Relaxed structures from a DFT study of these cases:
- a 2-atom Bi cluster on monolayer MoSe2
- a single Bi adatom on monolayer MoSe2
- a 3-atom Bi cluster on monolayer MoSe2
- a 4-atom Bi cluster on monolayer MoSe2
- a 5-atom Bi cluster on monolayer MoSe2
- a 6-atom Bi cluster on monolayer MoSe2

They can include metastable forms and reference structures, such as a clean host or a free molecule. Learned potentials proposed many of the starting structures, and made any amorphous part.

A slab (Bi5Mo16Se32, net moment 1 μB), relaxed in r2SCAN+rVV10:
53
Lattice="13.2152 0 0 6.6076 11.4447 0 0 0 21.8" pbc="T T F"
Se 1.653 0.949 2.002
Se 4.953 0.957 2.004
Se 8.26 0.956 2.002
Se 11.565 0.952 1.998
Se 3.308 3.813 2
Se 6.605 3.817 2.002
Se 9.909 3.816 2.002
Se 13.211 3.809 1.991
Se 4.96 6.671 1.999
Se 8.258 6.678 2.005
Se 11.557 6.684 1.999
Se 14.873 6.675 1.989
Se 6.615 9.539 2.003
Se 9.915 9.535 2.011
Se 13.208 9.537 2.001
Se 16.519 9.543 1.992
Mo 14.864 2.86 3.65
Mo 13.215 5.721 3.642
Mo 14.868 8.583 3.646
Mo 18.169 8.584 3.647
Mo 3.305 0.002 3.664
Mo 6.605 0.004 3.655
Mo 9.912 0.001 3.655
Mo 13.214 0.001 3.661
Mo 4.958 2.862 3.663
Mo 8.255 2.864 3.659
Mo 11.561 2.858 3.654
Mo 3.306 5.72 3.654
Mo 6.609 5.719 3.662
Mo 9.909 5.723 3.658
Mo 8.261 8.581 3.666
Mo 11.564 8.582 3.668
Se 1.651 0.96 5.316
Se 4.958 0.954 5.319
Se 8.258 0.953 5.313
Se 11.562 0.955 5.317
Se 3.302 3.814 5.32
Se 6.606 3.816 5.323
Se 9.911 3.814 5.313
Se 13.216 3.819 5.304
Se 4.955 6.677 5.316
Se 8.261 6.674 5.321
Se 11.571 6.669 5.319
Se 14.863 6.676 5.289
Se 6.601 9.534 5.314
Se 9.914 9.538 5.323
Se 13.225 9.539 5.32
Se 16.519 9.534 5.305
Bi 13.144 7.641 8.536
Bi 13.972 4.752 8.627
Bi 16.027 8.488 8.631
Bi 3.638 5.6 8.665
Bi 14.951 6.642 10.879

A slab (Bi5Mo16Se32, net moment 1 μB), relaxed in r2SCAN+rVV10:
53
Lattice="13.2152 0 0 6.6076 11.4447 0 0 0 21.8" pbc="T T F"
Se 4.952 0.95 1.996
Se 1.653 0.956 2
Se 8.261 0.952 1.993
Se 11.566 0.957 2.001
Se 3.3 3.816 2
Se 6.607 3.813 1.991
Se 9.915 3.818 2.001
Se 13.215 3.817 2.005
Se 4.955 6.678 1.993
Se 8.264 6.677 2
Se 11.562 6.675 2.009
Se 14.864 6.675 2.003
Se 6.61 9.54 2.001
Se 9.913 9.537 2.002
Se 13.214 9.533 2
Se 16.518 9.538 1.995
Mo 8.261 2.861 3.65
Mo 6.606 5.721 3.65
Mo 13.216 11.443 3.65
Mo 0.003 0.003 3.658
Mo 3.301 0.001 3.659
Mo 9.914 -0.001 3.652
Mo 1.65 2.859 3.661
Mo 4.954 2.858 3.651
Mo 11.565 2.862 3.66
Mo 3.306 5.726 3.654
Mo 9.909 5.721 3.665
Mo 13.215 5.72 3.665
Mo 8.263 8.586 3.657
Mo 11.562 8.585 3.663
Mo 14.869 8.584 3.658
Mo 18.169 8.586 3.651
Se 1.654 0.955 5.322
Se 4.954 0.955 5.315
Se 8.26 0.953 5.306
Se 11.562 0.953 5.315
Se 3.305 3.812 5.321
Se 6.607 3.813 5.292
Se 9.907 3.811 5.323
Se 13.215 3.813 5.321
Se 4.957 6.677 5.308
Se 8.254 6.676 5.319
Se 11.561 6.676 5.322
Se 14.872 6.677 5.317
Se 6.607 9.538 5.311
Se 9.911 9.538 5.32
Se 13.218 9.54 5.315
Se 16.52 9.538 5.315
Bi 4.657 2.397 8.615
Bi 8.127 4.86 8.596
Bi 5.159 5.358 8.564
Bi 7.615 1.896 8.708
Bi 6.421 3.706 10.886

A slab (Bi5Mo16Se32, net moment 1 μB), relaxed in r2SCAN+rVV10:
53
Lattice="13.2152 0 0 6.6076 11.4447 0 0 0 21.8" pbc="T T F"
Se 1.65 0.956 2.003
Se 4.956 0.955 1.999
Se 8.262 0.952 2.001
Se 11.564 0.952 2.004
Se 3.303 3.814 2
Se 6.607 3.815 1.999
Se 9.913 3.814 2
Se 13.216 3.812 2.001
Se 4.956 6.678 1.999
Se 8.256 6.676 1.989
Se 11.564 6.677 2
Se 14.869 6.678 2.002
Se 6.607 9.538 2.005
Se 9.912 9.538 2.002
Se 13.217 9.537 1.994
Se 16.518 9.537 2.006
Mo 9.899 5.727 3.65
Mo 0 0.002 3.661
Mo 3.302 0.006 3.655
Mo 9.911 0 3.661
Mo 1.651 2.862 3.661
Mo 4.955 2.862 3.656
Mo 8.258 2.86 3.655
Mo 11.567 2.859 3.659
Mo 3.307 5.72 3.655
Mo 6.61 5.724 3.653
Mo 13.218 5.717 3.654
Mo 4.954 8.582 3.661
Mo 8.257 8.572 3.654
Mo 11.572 8.589 3.656
Mo 14.861 8.586 3.661
Mo 13.215 11.441 3.654
Se 1.654 0.955 5.317
Se 4.957 0.955 5.314
Se 8.257 0.955 5.314
Se 11.563 0.955 5.318
Se 3.306 3.816 5.315
Se 6.608 3.816 5.312
Se 9.91 3.818 5.308
Se 13.215 3.817 5.32
Se 4.958 6.673 5.314
Se 8.259 6.673 5.319
Se 11.564 6.675 5.305
Se 14.869 6.671 5.311
Se 6.61 9.534 5.315
Se 9.912 9.54 5.303
Se 13.213 9.54 5.321
Se 16.517 9.536 5.318
Bi 10.371 5.811 8.52
Bi 12.993 7.312 8.495
Bi 10.368 8.859 8.792
Bi 9.707 7.022 11.223
Bi 12.296 8.519 11.195

A slab (Bi5Mo16Se32, net moment 1 μB), relaxed in r2SCAN+rVV10:
53
Lattice="13.2152 0 0 6.6076 11.4447 0 0 0 21.8" pbc="T T F"
Se 1.653 0.952 1.997
Se 4.957 0.954 2
Se 8.261 0.953 1.998
Se 11.564 0.953 2
Se 3.304 3.816 1.998
Se 6.606 3.815 2.003
Se 9.912 3.816 1.998
Se 13.214 3.816 1.993
Se 4.955 6.674 2.003
Se 8.256 6.675 2.004
Se 11.561 6.677 1.999
Se 14.87 6.677 2
Se 6.61 9.539 2
Se 9.911 9.536 2
Se 13.216 9.537 2.001
Se 16.518 9.539 1.999
Mo 0 0.001 3.657
Mo 3.306 -0.001 3.653
Mo 6.61 0 3.657
Mo 9.912 0 3.657
Mo 4.953 2.859 3.659
Mo 8.263 2.858 3.654
Mo 11.564 2.862 3.654
Mo 14.863 2.861 3.651
Mo 6.607 5.721 3.662
Mo 9.911 5.722 3.658
Mo 13.214 5.724 3.651
Mo 16.517 5.721 3.66
Mo 8.258 8.584 3.66
Mo 11.563 8.583 3.658
Mo 14.869 8.585 3.658
Mo 18.171 8.588 3.654
Se 4.957 0.95 5.318
Se 1.655 0.957 5.313
Se 8.261 0.953 5.315
Se 11.564 0.956 5.316
Se 3.296 3.81 5.314
Se 6.611 3.808 5.312
Se 9.913 3.814 5.314
Se 13.216 3.818 5.312
Se 4.953 6.683 5.313
Se 8.26 6.675 5.318
Se 11.564 6.675 5.314
Se 14.863 6.677 5.317
Se 6.606 9.539 5.316
Se 9.912 9.538 5.315
Se 13.216 9.538 5.315
Se 16.52 9.539 5.315
Bi 14.631 2.692 8.412
Bi 5.165 4.889 8.498
Bi 4.28 2.052 9.041
Bi 15.477 5.499 9.055
Bi 4.029 4.21 11.167

A slab (Bi5Mo16Se32, net moment 1 μB), relaxed in r2SCAN+rVV10:
53
Lattice="13.2152 0 0 6.6076 11.4447 0 0 0 21.8" pbc="T T F"
Se 1.651 0.953 2.002
Se 4.955 0.952 1.994
Se 8.26 0.954 1.994
Se 11.567 0.953 1.998
Se 3.302 3.817 2.001
Se 6.609 3.819 1.996
Se 9.913 3.818 1.998
Se 13.217 3.816 1.997
Se 4.953 6.674 2.008
Se 8.258 6.677 2.006
Se 11.562 6.676 2.001
Se 14.869 6.674 2
Se 6.607 9.535 2.006
Se 9.909 9.536 2.002
Se 13.214 9.538 1.994
Se 16.523 9.536 1.996
Mo 4.96 2.858 3.648
Mo 14.867 8.589 3.647
Mo 0 -0.001 3.66
Mo 3.306 0 3.656
Mo 6.607 0 3.652
Mo 9.911 0 3.651
Mo 1.652 2.862 3.658
Mo 8.259 2.861 3.651
Mo 11.563 2.861 3.653
Mo 6.607 5.72 3.662
Mo 9.911 5.723 3.66
Mo 13.215 5.722 3.657
Mo 16.515 5.72 3.666
Mo 8.26 8.584 3.663
Mo 11.565 8.585 3.656
Mo 18.168 8.583 3.662
Se 1.655 0.953 5.317
Se 4.959 0.954 5.312
Se 8.26 0.954 5.309
Se 11.56 0.952 5.31
Se 3.305 3.808 5.318
Se 6.608 3.809 5.314
Se 9.909 3.813 5.311
Se 13.219 3.818 5.314
Se 4.953 6.675 5.323
Se 8.259 6.675 5.319
Se 11.564 6.68 5.316
Se 14.861 6.679 5.316
Se 6.606 9.538 5.319
Se 9.915 9.539 5.317
Se 13.217 9.539 5.312
Se 16.515 9.54 5.314
Bi 15.141 4.952 8.265
Bi 11.393 2.777 8.6
Bi 14.316 2.17 9.036
Bi 12.303 5.627 8.98
Bi 12.661 3.555 11.175

A slab (Bi5Mo16Se32, net moment 1 μB), relaxed in r2SCAN+rVV10:
53
Lattice="13.2152 0 0 6.6076 11.4447 0 0 0 21.8" pbc="T T F"
Se 1.652 0.956 1.998
Se 4.955 0.957 1.997
Se 8.26 0.956 1.998
Se 11.564 0.954 2
Se 3.304 3.815 2.005
Se 6.608 3.816 2.006
Se 9.909 3.815 2.001
Se 13.217 3.814 1.998
Se 4.957 6.677 2.007
Se 8.258 6.674 2.003
Se 11.561 6.674 1.997
Se 14.87 6.675 1.997
Se 6.606 9.535 2.001
Se 9.909 9.536 1.997
Se 13.214 9.536 1.994
Se 16.521 9.537 1.998
Mo 0.004 -0.001 3.655
Mo 3.305 0 3.652
Mo 1.65 2.86 3.66
Mo 4.956 2.86 3.661
Mo 8.261 2.859 3.661
Mo 11.564 2.865 3.655
Mo 6.609 5.723 3.664
Mo 9.91 5.722 3.658
Mo 13.216 5.724 3.652
Mo 16.518 5.723 3.661
Mo 8.26 8.582 3.657
Mo 11.562 8.583 3.652
Mo 14.866 8.583 3.651
Mo 18.169 8.586 3.662
Mo 13.214 11.443 3.651
Mo 16.516 11.443 3.655
Se 1.655 0.95 5.313
Se 4.957 0.95 5.313
Se 8.257 0.948 5.312
Se 11.566 0.956 5.307
Se 3.302 3.814 5.319
Se 6.609 3.813 5.32
Se 9.915 3.814 5.319
Se 13.213 3.821 5.312
Se 4.954 6.678 5.32
Se 8.262 6.677 5.318
Se 11.565 6.678 5.312
Se 14.864 6.679 5.313
Se 6.611 9.539 5.317
Se 9.913 9.537 5.311
Se 13.214 9.537 5.309
Se 16.513 9.538 5.314
Bi 12.931 1.77 8.548
Bi 9.907 1.574 8.632
Bi 18.122 10.535 8.604
Bi 10.531 0.189 11.27
Bi 13.016 1.783 11.556

A slab (Bi5Mo16Se32, net moment 1 μB), relaxed in PBEsol:
53
Lattice="13.0708 0 0 6.5354 11.3196 0 0 0 21.5617" pbc="T T F"
Se 4.901 0.942 1.947
Se 8.168 0.943 1.946
Se 6.536 3.778 1.948
Se 13.07 9.433 1.947
Se 16.342 9.431 1.948
Se 1.634 0.943 1.956
Se 11.44 0.944 1.952
Se 3.265 3.778 1.955
Se 9.805 3.776 1.952
Se 13.072 3.773 1.953
Se 4.897 6.601 1.961
Se 8.168 6.604 1.959
Se 11.435 6.603 1.956
Se 14.708 6.6 1.955
Se 6.536 9.431 1.958
Se 9.801 9.432 1.955
Mo 0 0 3.62
Mo 3.271 0.001 3.617
Mo 6.535 0 3.612
Mo 9.801 0 3.609
Mo 1.634 2.832 3.619
Mo 4.905 2.828 3.606
Mo 8.168 2.828 3.61
Mo 11.437 2.83 3.614
Mo 6.534 5.657 3.621
Mo 9.803 5.66 3.62
Mo 13.072 5.659 3.618
Mo 16.334 5.657 3.628
Mo 8.17 8.49 3.622
Mo 11.439 8.492 3.616
Mo 14.704 8.494 3.607
Mo 17.97 8.49 3.621
Se 1.637 0.943 5.285
Se 4.905 0.945 5.277
Se 8.17 0.943 5.274
Se 11.431 0.941 5.277
Se 3.263 3.769 5.289
Se 6.536 3.767 5.277
Se 9.799 3.769 5.278
Se 13.08 3.779 5.287
Se 4.901 6.603 5.287
Se 8.168 6.602 5.284
Se 11.44 6.606 5.284
Se 14.697 6.601 5.289
Se 6.534 9.433 5.283
Se 9.807 9.435 5.282
Se 13.073 9.436 5.277
Se 16.334 9.437 5.277
Bi 14.95 4.859 8.085
Bi 11.231 2.705 8.475
Bi 12.132 5.552 8.825
Bi 14.146 2.083 8.867
Bi 12.552 3.502 11.021

A slab (Bi5Mo16Se32, net moment 1 μB), relaxed in rev-vdW-DF2:
53
Lattice="13.2148 0 0 6.6074 11.4444 0 0 0 21.7994" pbc="T T F"
Se 1.652 0.953 1.986
Se 4.955 0.953 1.978
Se 8.258 0.954 1.977
Se 11.566 0.955 1.983
Se 3.302 3.82 1.985
Se 6.608 3.819 1.979
Se 9.914 3.818 1.983
Se 13.216 3.813 1.982
Se 4.95 6.672 1.993
Se 8.258 6.676 1.99
Se 11.561 6.676 1.985
Se 14.872 6.674 1.985
Se 6.607 9.535 1.99
Se 9.909 9.536 1.985
Se 13.215 9.537 1.978
Se 16.521 9.534 1.98
Mo 9.909 -0.001 3.649
Mo 4.96 2.859 3.646
Mo 8.258 2.86 3.65
Mo 14.867 8.588 3.648
Mo 0.001 0 3.659
Mo 3.307 0 3.655
Mo 6.608 0 3.651
Mo 1.652 2.863 3.659
Mo 11.563 2.861 3.654
Mo 6.607 5.72 3.662
Mo 9.911 5.723 3.66
Mo 13.216 5.721 3.656
Mo 16.513 5.719 3.67
Mo 8.26 8.584 3.662
Mo 11.565 8.586 3.655
Mo 18.167 8.584 3.661
Se 11.558 0.95 5.324
Se 1.657 0.952 5.331
Se 4.958 0.955 5.327
Se 8.26 0.954 5.324
Se 3.299 3.809 5.339
Se 6.607 3.809 5.329
Se 9.905 3.813 5.325
Se 13.225 3.822 5.334
Se 4.956 6.676 5.337
Se 8.259 6.675 5.334
Se 11.566 6.68 5.33
Se 14.858 6.673 5.338
Se 6.606 9.537 5.334
Se 9.915 9.539 5.332
Se 13.215 9.54 5.327
Se 16.515 9.541 5.329
Bi 15.045 4.885 8.211
Bi 11.273 2.687 8.575
Bi 12.185 5.573 8.939
Bi 14.23 2.064 8.961
Bi 12.613 3.486 11.142

A slab (Bi6Mo16Se32), relaxed in r2SCAN+rVV10:
54
Lattice="13.2152 0 0 6.6076 11.4447 0 0 0 21.8" pbc="T T F"
Se 11.564 0.946 1.99
Se 1.656 0.951 1.997
Se 4.957 0.952 1.999
Se 8.255 0.953 1.999
Se 3.308 3.82 2
Se 6.607 3.814 1.992
Se 9.906 3.822 2.006
Se 13.222 3.82 1.991
Se 4.95 6.676 2.005
Se 8.266 6.677 2
Se 11.561 6.676 2.007
Se 14.869 6.674 2.006
Se 6.606 9.536 1.999
Se 9.915 9.54 2.004
Se 13.214 9.539 2.004
Se 16.519 9.537 2.001
Mo 1.651 2.858 3.65
Mo 11.577 2.85 3.638
Mo 6.609 5.718 3.648
Mo 0 -0.001 3.652
Mo 3.304 0.003 3.659
Mo 6.605 0.001 3.661
Mo 9.91 0.003 3.654
Mo 4.961 2.858 3.652
Mo 8.243 2.853 3.657
Mo 9.912 5.735 3.668
Mo 13.214 5.72 3.661
Mo 16.515 5.722 3.668
Mo 8.259 8.587 3.653
Mo 11.564 8.584 3.663
Mo 14.866 8.586 3.656
Mo 18.169 8.587 3.659
Se 1.651 0.954 5.315
Se 4.955 0.959 5.322
Se 8.258 0.951 5.322
Se 11.567 0.951 5.311
Se 3.302 3.802 5.31
Se 6.6 3.818 5.322
Se 9.922 3.8 5.274
Se 13.218 3.806 5.311
Se 4.963 6.677 5.318
Se 8.247 6.684 5.315
Se 11.568 6.68 5.331
Se 14.863 6.679 5.32
Se 6.608 9.541 5.315
Se 9.909 9.541 5.317
Se 13.216 9.539 5.318
Se 16.518 9.542 5.316
Bi 10.497 3.805 8.25
Bi 15.072 4.734 8.343
Bi 4.319 3.035 8.908
Bi 7.697 3.065 8.942
Bi 8.614 5.849 8.966
Bi 4.413 5.909 8.976

A slab (Bi6Mo16Se32, net moment 2 μB), relaxed in r2SCAN+rVV10:
54
Lattice="13.2152 0 0 6.6076 11.4447 0 0 0 21.8" pbc="T T F"
Se 4.956 0.95 1.999
Se 1.654 0.953 1.999
Se 8.262 0.954 2.005
Se 11.561 0.957 2.002
Se 3.304 3.808 1.987
Se 6.612 3.81 1.994
Se 9.913 3.815 2.001
Se 13.21 3.818 2
Se 4.958 6.681 1.987
Se 8.266 6.678 1.997
Se 11.566 6.676 2.007
Se 14.855 6.677 2.006
Se 6.609 9.538 2.002
Se 9.915 9.534 2.007
Se 13.211 9.54 2.001
Se 16.521 9.542 2.002
Mo 4.956 2.859 3.65
Mo 3.313 5.712 3.637
Mo 6.604 5.72 3.645
Mo 3.304 0.001 3.658
Mo 6.606 0.001 3.658
Mo 9.913 0.002 3.663
Mo 13.214 0.004 3.654
Mo 1.652 2.863 3.651
Mo 8.259 2.863 3.659
Mo 11.562 2.861 3.66
Mo 9.914 5.719 3.655
Mo 13.203 5.712 3.671
Mo 4.956 8.581 3.658
Mo 8.258 8.585 3.66
Mo 11.566 8.582 3.666
Mo 14.864 8.599 3.654
Se 1.653 0.956 5.314
Se 4.956 0.959 5.315
Se 8.258 0.957 5.317
Se 11.566 0.954 5.32
Se 3.309 3.814 5.309
Se 6.604 3.817 5.312
Se 9.909 3.818 5.323
Se 13.217 3.802 5.321
Se 4.958 6.668 5.308
Se 8.251 6.668 5.302
Se 11.55 6.677 5.338
Se 14.88 6.675 5.272
Se 6.606 9.538 5.318
Se 9.913 9.539 5.324
Se 13.215 9.544 5.323
Se 16.522 9.538 5.32
Bi 15.213 6.435 8.304
Bi 6.573 7.653 8.379
Bi 8.969 5.84 8.681
Bi 12.735 5.038 8.778
Bi 9.225 8.672 9.02
Bi 12.833 7.96 9.056

A slab (Bi6Mo16Se32), relaxed in r2SCAN+rVV10:
54
Lattice="13.2152 0 0 6.6076 11.4447 0 0 0 21.8" pbc="T T F"
Se 1.65 0.954 2
Se 4.956 0.96 1.997
Se 8.264 0.955 2.001
Se 11.563 0.955 2.015
Se 3.305 3.815 2.005
Se 6.609 3.814 2.006
Se 9.913 3.811 2.001
Se 13.213 3.812 2.001
Se 4.956 6.678 2.006
Se 8.255 6.675 1.996
Se 11.564 6.678 1.993
Se 14.872 6.673 1.997
Se 6.605 9.539 2.001
Se 9.913 9.537 1.993
Se 13.214 9.537 1.993
Se 16.521 9.54 2.001
Mo 6.605 -0.001 3.65
Mo 9.91 5.724 3.649
Mo 13.215 5.725 3.65
Mo 14.864 8.582 3.65
Mo 4.956 2.86 3.662
Mo 8.261 2.859 3.661
Mo 11.563 2.867 3.665
Mo 14.865 2.86 3.658
Mo 6.608 5.722 3.661
Mo 16.518 5.723 3.661
Mo 8.261 8.582 3.65
Mo 11.562 8.583 3.652
Mo 18.17 8.586 3.661
Mo 6.612 11.442 3.663
Mo 9.914 11.443 3.65
Mo 16.514 11.441 3.664
Se 4.956 0.949 5.312
Se 8.252 0.949 5.314
Se 1.66 0.951 5.312
Se 11.564 0.953 5.327
Se 3.301 3.813 5.318
Se 6.611 3.814 5.319
Se 9.911 3.825 5.314
Se 13.217 3.824 5.313
Se 4.956 6.678 5.319
Se 8.263 6.678 5.312
Se 11.562 6.676 5.308
Se 14.864 6.678 5.312
Se 6.615 9.534 5.313
Se 9.912 9.537 5.309
Se 13.215 9.538 5.308
Se 16.51 9.533 5.313
Bi 10.059 1.833 8.472
Bi 13.078 1.818 8.469
Bi 18.164 10.656 8.471
Bi 10.072 1.825 11.552
Bi 13.065 1.808 11.55
Bi 18.159 10.67 11.552

A slab (Bi6Mo16Se32), relaxed in r2SCAN+rVV10:
54
Lattice="13.2152 0 0 6.6076 11.4447 0 0 0 21.8" pbc="T T F"
Se 1.652 0.953 1.999
Se 4.957 0.953 2
Se 8.261 0.952 2.001
Se 11.562 0.952 2
Se 3.304 3.817 2
Se 6.607 3.815 1.998
Se 9.912 3.818 1.999
Se 13.216 3.815 1.998
Se 4.955 6.678 2.001
Se 8.262 6.675 1.999
Se 11.561 6.675 1.999
Se 14.868 6.678 2
Se 6.606 9.537 2
Se 9.912 9.538 1.998
Se 13.217 9.537 2.001
Se 16.52 9.538 2.012
Mo 0 0 3.654
Mo 3.304 0 3.656
Mo 6.607 0 3.656
Mo 9.911 0.005 3.663
Mo 1.651 2.861 3.656
Mo 4.955 2.861 3.656
Mo 8.259 2.862 3.654
Mo 11.563 2.862 3.654
Mo 3.303 5.722 3.656
Mo 6.608 5.722 3.654
Mo 9.911 5.722 3.659
Mo 13.214 5.721 3.654
Mo 4.96 8.581 3.663
Mo 8.26 8.583 3.654
Mo 11.562 8.583 3.655
Mo 14.862 8.581 3.662
Se 1.652 0.954 5.313
Se 4.955 0.954 5.314
Se 8.257 0.958 5.313
Se 11.567 0.958 5.313
Se 3.304 3.814 5.313
Se 6.608 3.815 5.312
Se 9.912 3.813 5.314
Se 13.215 3.815 5.312
Se 4.958 6.672 5.314
Se 8.258 6.678 5.314
Se 11.565 6.677 5.314
Se 14.865 6.672 5.313
Se 6.613 9.538 5.313
Se 9.911 9.537 5.313
Se 13.211 9.538 5.313
Se 16.519 9.537 5.326
Bi 15.017 8.672 8.536
Bi 18.032 8.668 8.536
Bi 16.528 11.281 8.534
Bi 15.029 8.683 11.61
Bi 18.024 8.679 11.61
Bi 16.531 11.274 11.608

A slab (Bi6Mo16Se32), relaxed in r2SCAN+rVV10:
54
Lattice="13.2152 0 0 6.6076 11.4447 0 0 0 21.8" pbc="T T F"
Se 4.959 0.947 1.994
Se 8.255 0.947 1.994
Se 1.652 0.952 1.999
Se 11.564 0.951 1.998
Se 3.307 3.817 2
Se 6.607 3.817 1.984
Se 9.908 3.818 2.002
Se 13.216 3.82 1.997
Se 4.956 6.679 2
Se 8.26 6.679 2.001
Se 11.564 6.677 2.005
Se 14.865 6.677 2.004
Se 6.608 9.539 2.002
Se 9.912 9.538 2.004
Se 13.215 9.534 2.003
Se 16.518 9.538 2.004
Mo 4.973 2.852 3.645
Mo 8.241 2.853 3.646
Mo 0 0.001 3.659
Mo 3.306 0.004 3.658
Mo 9.91 0.004 3.658
Mo 11.57 2.857 3.651
Mo 14.863 2.858 3.652
Mo 6.607 5.716 3.651
Mo 9.911 5.732 3.661
Mo 13.215 5.722 3.664
Mo 16.519 5.731 3.659
Mo 8.259 8.586 3.659
Mo 11.563 8.584 3.662
Mo 14.867 8.585 3.66
Mo 18.171 8.586 3.659
Mo 13.215 11.441 3.659
Se 1.653 0.954 5.319
Se 4.96 0.955 5.319
Se 8.255 0.955 5.318
Se 11.562 0.954 5.318
Se 3.312 3.81 5.285
Se 6.606 3.81 5.326
Se 9.904 3.807 5.28
Se 13.216 3.811 5.318
Se 4.962 6.677 5.317
Se 8.25 6.678 5.317
Se 11.562 6.678 5.328
Se 14.87 6.677 5.326
Se 6.607 9.539 5.318
Se 9.911 9.542 5.319
Se 13.215 9.537 5.319
Se 16.519 9.542 5.318
Bi 10.686 4.143 8.188
Bi 2.471 4.235 8.204
Bi 8.701 5.902 9.236
Bi 4.988 2.906 9.262
Bi 8.109 3.039 9.323
Bi 4.554 5.795 9.361

A slab (Bi6Mo16Se32, net moment 2 μB), relaxed in r2SCAN+rVV10:
54
Lattice="13.2152 0 0 6.6076 11.4447 0 0 0 21.8" pbc="T T F"
Se 1.652 0.952 1.997
Se 4.956 0.952 1.998
Se 8.26 0.954 2.003
Se 11.561 0.954 1.998
Se 3.307 3.808 1.987
Se 6.61 3.813 1.996
Se 9.911 3.814 1.998
Se 13.212 3.818 1.998
Se 4.96 6.679 1.99
Se 8.26 6.679 1.998
Se 11.566 6.679 2.004
Se 14.857 6.677 2.005
Se 6.61 9.535 2.003
Se 9.913 9.533 2.009
Se 13.21 9.54 2
Se 16.521 9.54 2
Mo 1.654 2.864 3.649
Mo 3.313 5.712 3.639
Mo 3.305 0.002 3.657
Mo 6.606 0.003 3.658
Mo 9.914 0.002 3.66
Mo 13.215 0.004 3.653
Mo 4.957 2.86 3.654
Mo 8.26 2.864 3.658
Mo 11.563 2.86 3.655
Mo 6.604 5.72 3.652
Mo 9.914 5.721 3.651
Mo 13.203 5.712 3.668
Mo 4.956 8.581 3.659
Mo 8.258 8.584 3.665
Mo 11.568 8.582 3.667
Mo 14.864 8.6 3.654
Se 1.652 0.958 5.313
Se 4.956 0.956 5.317
Se 8.26 0.957 5.316
Se 11.565 0.955 5.318
Se 3.307 3.813 5.311
Se 6.607 3.814 5.317
Se 9.911 3.819 5.32
Se 13.215 3.801 5.318
Se 4.955 6.67 5.313
Se 8.256 6.665 5.307
Se 11.549 6.674 5.339
Se 14.877 6.675 5.274
Se 6.604 9.541 5.319
Se 9.916 9.542 5.324
Se 13.216 9.545 5.324
Se 16.52 9.54 5.322
Bi 15.23 6.405 8.29
Bi 6.601 7.681 8.388
Bi 8.973 5.836 8.69
Bi 12.749 5.022 8.805
Bi 12.845 7.946 9.023
Bi 9.274 8.665 8.999

A slab (Bi6Mo16Se32), relaxed in r2SCAN+rVV10:
54
Lattice="13.2152 0 0 6.6076 11.4447 0 0 0 21.8" pbc="T T F"
Se 8.26 0.95 1.996
Se 1.653 0.953 2.008
Se 4.951 0.951 2.003
Se 11.565 0.951 2
Se 3.301 3.812 1.999
Se 6.603 3.816 1.995
Se 9.909 3.815 1.99
Se 13.218 3.814 2.001
Se 4.958 6.679 2
Se 8.259 6.68 2
Se 11.564 6.679 2.002
Se 14.87 6.677 1.995
Se 6.61 9.539 2.007
Se 9.912 9.538 2.008
Se 13.212 9.537 1.999
Se 16.523 9.54 2
Mo 8.255 2.859 3.646
Mo 11.557 2.861 3.649
Mo -0.001 0.001 3.663
Mo 6.607 0 3.654
Mo 9.911 0.001 3.658
Mo 1.653 2.86 3.661
Mo 4.954 2.861 3.655
Mo 3.305 5.721 3.652
Mo 6.608 5.721 3.656
Mo 9.908 5.718 3.651
Mo 13.22 5.725 3.656
Mo 4.956 8.584 3.66
Mo 8.261 8.583 3.663
Mo 11.564 8.585 3.661
Mo 14.867 8.585 3.651
Mo 9.91 11.443 3.666
Se 1.651 0.956 5.324
Se 4.959 0.955 5.315
Se 8.258 0.957 5.31
Se 11.56 0.961 5.316
Se 3.306 3.817 5.315
Se 6.609 3.812 5.31
Se 9.903 3.81 5.304
Se 13.211 3.815 5.312
Se 4.956 6.674 5.314
Se 8.262 6.671 5.315
Se 11.564 6.673 5.312
Se 14.874 6.68 5.307
Se 6.607 9.537 5.319
Se 9.914 9.534 5.326
Se 13.219 9.54 5.314
Se 16.517 9.538 5.314
Bi 11.765 3.287 8.622
Bi 14.447 4.734 8.594
Bi 10.326 5.937 8.638
Bi 13.009 7.385 8.602
Bi 13.741 6.059 11.228
Bi 11.088 4.619 11.257

A slab (Bi6Mo16Se32), relaxed in r2SCAN+rVV10:
54
Lattice="13.2152 0 0 6.6076 11.4447 0 0 0 21.8" pbc="T T F"
Se 1.653 0.95 2
Se 4.957 0.955 2.005
Se 8.261 0.952 2.005
Se 11.562 0.953 2.003
Se 3.304 3.814 1.996
Se 6.609 3.814 2.002
Se 9.913 3.811 1.999
Se 13.212 3.812 1.997
Se 4.953 6.677 1.998
Se 8.259 6.678 1.995
Se 11.564 6.679 1.996
Se 14.868 6.678 1.997
Se 6.605 9.537 2
Se 9.913 9.54 2.002
Se 13.214 9.541 2.002
Se 16.521 9.538 2.004
Mo 3.304 0.001 3.661
Mo 6.607 0.002 3.663
Mo 9.912 -0.001 3.662
Mo 1.65 2.86 3.651
Mo 4.953 2.863 3.659
Mo 8.262 2.859 3.658
Mo 11.563 2.86 3.659
Mo 3.301 5.718 3.654
Mo 6.607 5.725 3.654
Mo 9.913 5.721 3.65
Mo 13.213 5.721 3.652
Mo 4.956 8.582 3.66
Mo 8.259 8.585 3.654
Mo 11.563 8.583 3.658
Mo 14.866 8.586 3.654
Mo 6.606 11.443 3.657
Se 1.651 0.956 5.314
Se 4.955 0.958 5.321
Se 8.261 0.955 5.319
Se 11.565 0.953 5.318
Se 3.298 3.812 5.312
Se 6.612 3.819 5.314
Se 9.912 3.818 5.315
Se 13.218 3.817 5.313
Se 4.954 6.671 5.313
Se 8.264 6.676 5.303
Se 11.563 6.674 5.312
Se 14.864 6.678 5.305
Se 6.609 9.536 5.316
Se 9.911 9.537 5.316
Se 13.215 9.537 5.316
Se 16.519 9.534 5.319
Bi 16.22 6.013 8.643
Bi 5.274 4.034 8.714
Bi 5.021 8.317 8.69
Bi 7.285 6.334 8.813
Bi 4.047 5.017 11.3
Bi 6.013 7.323 11.37
